Simulation summary

## HfTaZr2Ge2 (P4mm)
PET-OMAD-S (machine-learned potential) results
remark: without LO-TO splitting
highest phonon wavenumber at q = 0 (without LO–TO splitting): 286 cm-1

## Y3Au2Al7 (R-3m)
PET-MAD-S 1.6 (machine-learned potential) results
remark: without LO-TO splitting
highest phonon wavenumber at q = 0 (without LO–TO splitting): 375 cm-1

## AgAuSn (F-43m)
DFT (LDA) results
remark: without LO-TO splitting
highest phonon wavenumber at q = 0 (without LO–TO splitting): 159 cm-1

## K2PdCd2Cl8 (C2/m)
DFT-PBEsol results
remark: without LO-TO splitting
highest phonon wavenumber at q = 0 (without LO–TO splitting): 348 cm-1

## Be3CdHg3S7 (R3m)
PET-OMAD-S (machine-learned potential) results
remark: without LO-TO splitting
highest phonon wavenumber at q = 0 (without LO–TO splitting): 628 cm-1

## HfZrO2Se2 (Pmm2), at 10 GPa
DFT-PBEsol results
remark: without LO-TO splitting
highest phonon wavenumber at q = 0 (without LO–TO splitting): 581 cm-1

## ZnHg4S2Se3 (Imm2)
Stillinger-Weber (force field) results
remark: without LO-TO splitting
highest phonon wavenumber at q = 0 (without LO–TO splitting): 344 cm-1

## Y3Sc3Ta2O14 (C2)
MACE-MPA-0 (machine-learned potential) results
remark: without LO-TO splitting
highest phonon wavenumber at q = 0 (without LO–TO splitting): 896 cm-1

## PdCu4 (Immm)
PET-OMAD-S (machine-learned potential) results
remark: without LO-TO splitting
highest phonon wavenumber at q = 0 (without LO–TO splitting): 234 cm-1

## Sc3Mn2Ag (P4/mmm)
DFT-r2SCAN results
remark: doubtful: it relaxed to a cell whose proportions differ from the given one's by over 8%; without LO-TO splitting
highest phonon wavenumber at q = 0 (without LO–TO splitting): 202 cm-1

## dhcp aluminium
DFT (LDA) results
remark: without LO-TO splitting
highest phonon wavenumber at q = 0 (without LO–TO splitting): 322 cm-1

## ScPd2 (Fd-3m)
DFT-PBEsol results
remark: without LO-TO splitting
highest phonon wavenumber at q = 0 (without LO–TO splitting): 315 cm-1

## Gd3Pt2AuIn3 (P-62m)
SevenNet-l3i5 (machine-learned potential) results
remark: without LO-TO splitting
highest phonon wavenumber at q = 0 (without LO–TO splitting): 147 cm-1

## NiCu6 (Fmmm)
DFT-PBEsol results
remark: without LO-TO splitting
highest phonon wavenumber at q = 0 (without LO–TO splitting): 278 cm-1

## Ge5S3Te2 (Immm)
PET-MAD-S 1.6 (machine-learned potential) results
remark: without LO-TO splitting
highest phonon wavenumber at q = 0 (without LO–TO splitting): 210 cm-1

## ZnSiO3 (R32)
DFT-PBEsol results
remark: without LO-TO splitting
highest phonon wavenumber at q = 0 (without LO–TO splitting): 795 cm-1